DFT results

H2 as a molecular interstitial in an amorphous Ga2O3 matrix (mean over sites next to voids) was studied in HSE06 + transition-state theory with r²SCAN prefactors (remark: a learned potential made the glass; not checked against measurements), where its log10 of the rate per second for H2 converting to one H on a metal site and a hydroxyl, lowest-barrier path, charge 0, at 100 °C equals 0.3.

An ordered monolayer of C6H6O (R-OH → RO* + H*, R = phenyl, H* on a surface anion) on bare rutile TiO2(110) was studied in r²SCAN+rVV10 on rev-vdW-DF2 geometries (remark: this kind of calculation missed its lab check; sensitive to the slab's thickness; at one density or more, not every molecule is bonded to the surface; at one density or more, protons moved, so the layer isn't quite the equation's product), where its molecular areal density of lowest energy per molecule (candidates 2.61, 3.49 and 5.23) equals 2.61 molecules/nm².

Within ωB97M-V//r²SCAN+rVV10, the etch reaction LaCl3(s) + 2 NH3(g) → LaCl(NH2)2(g) + 2 HCl(g) of periodic bulk crystal of LaCl3 [P63/m] (remark: only r2SCAN+rVV10 has a lab check's verdict) is found to have an overall reaction energy per removed atom of 6.64 eV.

the reaction Al(C2H5)(MeCp)* → Al(C2H5)* + (MeCp)* on Al-terminated D023-ZrAl3(110) was studied in RPBE//rev-vdW-DF2 (remark: no saddle, as the path falls straight to the products; the top lies below the separated reactants or products), where its energy barrier of the proposed pathway from the adsorbed reactant equals -0.14 eV.

Within r²SCAN+rVV10, a Mo atom (in ClMoO2; bonded to 2 O and Cl, and to Si of the surface) of reacted MoO2Cl2 (split into ClMoO2 (on Si) and Cl (on Si)) on bare Si(100) p(2×2) surface with tilted dimers (adsorption density 0.85 nm⁻²) (remark: other products may be lower) is found to have a smallest bond length d(Mo–O) of 1.91 angstrom, a Mo-O bond length (max) of 1.92 angstrom, a molybdenum–chlorine bond length of 2.25 angstrom, an interatomic distance of the Mo-Si bond (adsorbate to substrate) of 2.46 angstrom and a height above the topmost non-hydrogen atom of the adsorbate-free surface of 1.7 angstrom.

Within r2SCAN, an In atom (with a share of the trapped electrons; neighbours O at 2.15, 2.18, 2.23 and 2.27 Å; nearest metal In at 2.77 Å; 3.96 Å from the defect) at interstitial H (charge -1; as a hydroxyl; nearest metals Ga at 2.4 Å, In at 2.5 Å, In at 2.6 Å, Ga at 2.6 Å and Ga at 2.8 Å) in amorphous ternary oxide containing indium and gallium in a mole ratio of 1 to 1 (remark: such values missed their lab check, which had only other elements; a learned potential made the glass; it may ionize in a larger cell; metals trap two of the electrons, and in HSE06 such forms are almost never as stable as charge +1; includes a lasting rearrangement of the glass) is found to have a QCC C_Q for In-115 of -252 MHz and an electric field gradient asymmetry parameter of 0.84.

a PbZr0.5Ti0.5O3(001) thin-film capacitor (polar tetragonal P4mm phase) with TiN(001) electrodes at zero bias (short circuit) (16 cation planes thick, ending in (Zr,Ti)O2 below and PbO above, ordered alloy, rock-salt TiN strained to fit the film, abrupt single-domain model, polarized away from the top interface) was studied in HSE06 band edges on the r²SCAN+rVV10 line-up (remark: this method missed its lab check; the electrode is strained by up to 5.5%; sensitive to spin; carriers spilled into the film in r2SCAN+rVV10, so barriers and fields reflect a pinned band edge, not the interface; electrons in the film probably pin an interface's barrier), where its Schottky barrier for electrons ΦBn (P away from the contact) equals 0.32 eV, its electron injection barrier at the electrode to which the polarization points equals 0.01 eV, its hole barrier height for polarization directed away from the interface equals 3.21 eV and its hole Schottky barrier height with polarization pointing toward the interface equals 3.52 eV.

α-Ga2O3 (R-3c) doped with Nb on 6.25% of the Ga sites (2.6×10²¹ cm⁻³) (neutral dopants on a regular lattice, r2SCAN cell of the dopant-free crystal, SOC off) was studied in r2SCAN (remark: the same calculation in HSE06 missed its lab check; dopant states pin the Fermi level, so the carrier count is an estimate), where its conductivity effective mass along c (pristine host, rigid-band model, same electron density) equals 0.283 m_0 and its optical effective mass perpendicular to the c axis (undoped host, rigid bands, same electron concentration) equals 0.274 m_0.

HCOO adsorbed on the Mo(110) surface precovered with 7.1 × 10^14 CO/cm² (A = 1.12 nm²) was studied in rev-vdW-DF2, where its sum of net atomic Bader charges over the adsorbate equals -0.60 e, its work function change upon adsorption, ΔΦ equals -0.58 eV and its upper end of the adsorbate's harmonic vibrational spectrum equals 3014 cm⁻¹.

Gallium on the arsenic site (Ga_As) in zinc-blende gallium arsenide (total magnetic moment 0 μB for q = 0 and 1 μB for q = -1) was studied in DD-r²SCAN + one-dimensional multiphonon theory with HSE06 coupling (remark: the spin is unsure; such values missed their lab check badly, and real capture can be far faster), where its electron trapping cross-section at 300 K, direct multiphonon mechanism, trap charge 0 before capture equals 4.7e-19 cm².

Within r²SCAN+rVV10 with PBEsol's Born charges and ε∞, a SrTiO3–SrZrO3 perovskite superlattice with (001) orientation (3/1 SL, zero-stress cell, space group 7 (Pc), pseudocubic frame, a ≤ b, single domain at 0 K, mechanically clamped) (remark: this method missed its lab check; the cell is polar, so this may be a frozen ferroelectric's response; its symmetry isn't settled; omits the quantum motion that keeps real SrTiO3 non-polar) is found to have a minimum principal static relative permittivity of 61.6, an intermediate principal static dielectric constant of 90.1 and a static dielectric constant εs (largest principal component) of 140.

Within HSE06, a carbon–vacancy defect pair (C_N–V_Al) in w-aluminum nitride (total magnetic moment 0 μB for q = +2 and 1 μB for q = +1) (remark: it has rearranged away from the named sites; the same atoms are lower as another defect; one charge is never the lowest (negative U); an unsure charge correction) is found to have a (+1/+2) thermodynamic transition level above the valence band edge of 2.79 eV and a (+1/+2) thermodynamic transition level below the conduction band edge of 2.80 eV.

Within PW6B95-D3(BJ)//ωB97X-D3(BJ), the reactant complex of the gas-phase oxidative addition Ir(C2H4)(acac) + CH3CH2I → Ir(C2H4)(C2H5)(acac)I (singlet; acac: acetylacetonate) (remark: not checked against measurements) is found to have an enthalpy minus the summed enthalpies of the isolated reactants, all at 298 K of -134.0 kJ/mol.

the H-decorated O vacancy close to the interface of Si4O5N2 on Si(001) (within non-crystalline Si4O5N2, 4.7 Å from interface no. 1) was studied in HISS (remark: one site in one model; one charge is only metastable; the passivant doesn't stay bonded at the defect; the defect moves or rebonds away from this site; its rebonding leaves an atom further out short of a bond; its depth differs with its charge; the same calculation in HSE06 missed its lab check), where its (+3/+2) charge transition level above the Si VBM equals -0.58 eV, its (+3/+1) charge transition level above the Si VBM equals -0.95 eV and its (+2/+1) charge transition level above the Si VBM equals -1.33 eV.

Within HSE06, an O vacancy with added F near the interface of amorphous La2O3 on amorphous SiO2 (2.4 Å into the amorphous La2O3 from interface 1) (remark: one site in one model) is found to have a total spin magnetisation in charge state +1 of 0.00 Bohr magnetons, a F–La bond length, the shortest bond of the F atom, in charge state +1 of 2.459 angstrom and an IAO partial charge on F (charge state +1) of -0.58 e.

Within HSE06 on r²SCAN geometries, an O vacancy with one H 3.9 Å away (charge 0; as H on metal; the missing O was bonded to 1 In, 2 Ga and 1 Zn; the metals nearest to the vacant site are In at 2.0 Å, Zn at 2.3 Å, Zn at 2.4 Å, In at 2.6 Å and Zn at 3.5 Å) in low-density a-InGaZnO4 model with ρ = 5.24 g·cm⁻³ (remark: not checked against measurements; a learned potential made the glass; it may ionize in a larger cell; this form is never the stable one in HSE06) is found to have a standard deviation of the full EPR spectrum due to In, Ga and H hyperfine splittings of 370.8 mT, an overall ESR hyperfine broadening from In, Ga and H nuclei (standard deviation σ, single dominant nucleus excluded) of 59.9 mT and a PR_spin (fraction of cell, ≈170 atoms) of 0.044.

zinc blende AlN with Ga on 12.5% of the cation sites and Lu on 12.5% of the cation sites (stress-free, one quasi-random Al36Ga6Lu6N48 cell) was studied in PBEsol (remark: the same calculation in HSE06 missed its lab check), where its calculated Eg (counting any defect levels) equals 3.01 eV.

A barium–copper defect pair (Ba_Hf–Cu_i) in monoclinic hafnium oxide [P21/c] (charge +1, spin 1, about C1 symmetry, nucleus: O with 2 Hf at 2.01 to 2.05 Å, 1 O at 2.04 Å and 1 Ba at 2.44 Å, 3.82 Å from the atom with the most spin) was studied in DD-PBE0 on HSE06 geometries, where its isotropic ¹⁷O hyperfine constant A_iso equals -30.5 MHz, its ¹⁷O dipolar hyperfine coupling T (A∥ = a_iso + 2T) equals -37.6 MHz, its ¹⁷O nuclear quadrupole coupling e²Qq/h equals -6.65 MHz and its Voronoi atomic spin population ρ equals 0.441 electrons.

An In atom (bonded to 5 O; 3.86 Å from the defect) at an O vacancy (charge +2; the missing O was bonded to 1 In and 2 Ga; nearest metals In at 1.9 Å, Ga at 2.2 Å, Ga at 2.7 Å, Ga at 3.4 Å and Ga at 3.5 Å) in amorphous oxide with a metal composition of In:Ga:Zn = 3:2:1 was studied in HSE06 on r²SCAN geometries (remark: such values missed their lab check, which had only other elements; a learned potential made the glass; includes a lasting rearrangement of the glass), where its QCC C_Q for In-115 equals 282 MHz.

Within r2SCAN, Ti on Si's site next to a vacancy of N in β-Si3N4 [P63/m] (on the N site with 3 Si neighbours at a mean 1.73 Å, net spin 0 μB at charge +1 and 1 μB at charge 0) (remark: such barriers missed their lab check, and real ones can be far lower) is found to have a classical hole-capture energy barrier from the crossing of the configuration-coordinate curves, initial charge 0 of 0.12 eV and a Marcus hole-capture barrier, q = 0 of 0.11 eV.

Interstitial phosphorus (P_i) in niobium disilicide [P6222] (most favorable position, P surrounded by 4 Si and 4 Nb atoms) was studied in r2SCAN, where its q_Bader(P) equals -2.02 e and its V_Bader(P) equals 18.1 Å³.

the reaction Ni(EtCp)2* → Ni(cyclo[C(CHCH3)CHCHCHCH])(EtCp)* + H* on Ni/Si-terminated NiSi(111) precovered with 5.2 Cl per nm² (A = 1.54 nm²) was studied in harmonic transition-state theory on r²SCAN+rVV10//rev-vdW-DF2 (remark: the same calculation in rev-vdW-DF2 missed its lab check on clean surfaces' barriers; the layer rearranges into a higher form than its reference, and a lower one may exist; the search may have missed a lower arrangement of the layer; any barrier to entering the layer is left out; may be too fast, as any rise to the separated fragments isn't counted), where its log10(sr) at 300 °C, with sr the reactive sticking coefficient without blocking by the layer equals -4.0.

decomposition of adsorbed Hf(NH2)(HF)F to adsorbed Hf(NH2)F and adsorbed HF on Hf/N-terminated HfN(100) was studied in harmonic transition-state theory on r²SCAN+rVV10//rev-vdW-DF2 (remark: the same calculation in rev-vdW-DF2 missed its lab check on barriers; freeing the products takes more than this barrier; a reactant or product has no intact minimum), where its decadic logarithm of the forward rate coefficient in s⁻¹ at 200 °C equals 9.2, its decadic logarithm of the forward rate coefficient in s⁻¹ at 300 °C equals 9.8 and its decadic logarithm of the forward rate coefficient in s⁻¹ at 400 °C equals 10.3.

Within PBEsol on rescaled r²SCAN geometries, a free-standing 0.66 nm thick (110) film of Al3Os2 [I4/mmm] (3-atomic-layer film with current flowing along [1-1-1] at 300 K) (remark: not checked against measurements) is found to have a G_ball/W of 5.90 G₀/nm, a Sharvin conductance per unit area of 0.694 ×10¹⁵ S/m², a conductance per unit cross section relative to bulk in the ballistic limit of 2.24 and an electrical conductivity normalized to the bulk value for the same constant relaxation time of 2.00.

Within DD-RSH-CAM, Gd on Nb's site in ferroelectric LiNbO3 [R3c] (remark: a further charge may be stable) is found to have a highest thermodynamically stable charge state of 4 e and a lowest stable charge state of -2 e.

a parallel bilayer of Bi2SeTe2 in AbCaB BcAbC stacking (stacking listed bottom to top, anions in uppercase) was studied in HSE06-D3(BJ) on r²SCAN+rVV10 geometries (remark: not checked against measurements; sensitive to the layer spacing, which this method didn't relax), where its energy relative to AbCaB CaBcA stacking equals 230.97 meV per unit cell.

The etch step (*Ge)(*GeH)2GeF + HF(g) + HF(g) → (*GeH)2GeF2 + *GeH + HF(g) (HF breaking the Ge-Ge back bond, with a second HF as the proton's relay) on (110)-oriented germanium in which every top surface atom carries one H atom (in-plane cell area of 1.36 nm²) was studied in transition-state theory on HSE06-D3(BJ)//r²SCAN+rVV10 with a ωB97M-V cluster correction (remark: r2SCAN+rVV10 missed its lab check on barriers; the relay never takes the proton), where its log base 10 of the per-second reaction rate constant of the adsorbed species at 25 °C equals -20.6, its log base 10 of the per-second reaction rate constant of the adsorbed species at 250 °C equals -6.5 and its log base 10 of the per-second reaction rate constant of the adsorbed species at 600 °C equals 1.0.

The reaction Si-N + HCl → Si-Cl + H-N of one molecule with one Si-N bond in a-Si4O5N2 (single representative site, d(Si–N) = 1.73 Å, attacked Si coordination: 2 O + 2 N, leaving N coordination: 3 Si, ∠Si–N–Si = 123° and 125° to the breaking bond) was studied in transition-state theory on r²SCAN+rVV10 (remark: not checked against measurements; a learned potential made the glass; rough, as the saddle's unstable mode wasn't resolved; the attacked bond doesn't fully break; a higher saddle may lie on the way; no tunnelling or back reaction), where its common logarithm of the preexponential factor A in s⁻¹ (T = 25 °C, zero-point contribution included) equals 13.0, its log₁₀ of the elementary-step rate constant in s⁻¹ once the molecule has reached the bond, at 400 °C equals 7.3, its common logarithm of the rate per bond in s⁻¹ at sorption equilibrium with 1 bar of gas at 400 °C equals -3.7, its common logarithm of the preexponential factor A in s⁻¹ (T = 400 °C, zero-point contribution included) equals 12.6, its log₁₀ of the elementary-step rate constant in s⁻¹ once the molecule has reached the bond, at 900 °C equals 9.5 and its common logarithm of the rate per bond in s⁻¹ at sorption equilibrium with 1 bar of gas at 900 °C equals 0.0.

An O atom (bonded to 2 In and 1 Ga; 2.01 Å from the defect) at interstitial H (charge -1; as a hydroxyl; nearest metals Ga at 2.5 Å, In at 2.6 Å, In at 2.7 Å, Zn at 2.8 Å and In at 2.8 Å) in amorphous In-Ga-Zn oxide (In:Ga:Zn = 3:1:1) was studied in r2SCAN (remark: not checked against measurements; a learned potential made the glass; it may ionize in a larger cell; metals trap two of the electrons, and in HSE06 such forms are almost never as stable as charge +1; without the cell's charged background, about 0.2 eV higher per unit of positive charge; with the core hole its sign may differ), where its O 1s BE shift (initial state only) vs. mean O BE of the defect-free film equals 0.17 eV and its initial-state O 1s core-level shift (CLS) from the same atom's binding energy in the pristine structure equals -0.04 eV.

The reaction O-SiCl3* + N2H4 → O-SiCl2(NHNH2)* + HCl (co-reactant's ligand exchange; following O-H* + SiCl4 → O-SiCl3* + HCl; the grafted Si is bonded to one O of the surface) on α-cristobalite SiO2(101) with a single-silanol surface concentration of 4.9 × 10¹⁴ cm⁻² (simulation cell of area 1.63 nm²) was studied in RPBE//r²SCAN+rVV10 (remark: not checked against measurements), where its adsorption energy E_ads of the reactant (negative = exothermic) equals -0.48 eV, its energy of reaction ΔEr (reactants and products both separated) equals 0.20 eV, its reaction energy from separated reactants to separated products at the most favorable site found equals 0.09 eV, its ΔE_rxn from separated reactants to products still adsorbed on the surface equals 0.13 eV and its E_des of the gas-phase product equals 0.07 eV.

single Na atom on freestanding 1H-MoSe2 monolayer with one Se vacancy in the top Se layer (adsorbed from above) was studied in r²SCAN+rVV10, where its distance of closest approach between Na and Se atoms equals 3.25 angstrom.

A gallium–copper defect pair (Ga_Al–Cu_i) in α-alumina [R-3c] (charge +2, spin 1/2, about C1 symmetry, nucleus: O with 4 Al at 1.89 to 2.10 Å and 1 Cu at 2.00 Å, 2.0 Å from the atom with the most spin) was studied in HSE06, where its PAW-sphere p spin population of the atom equals 0.036 electrons.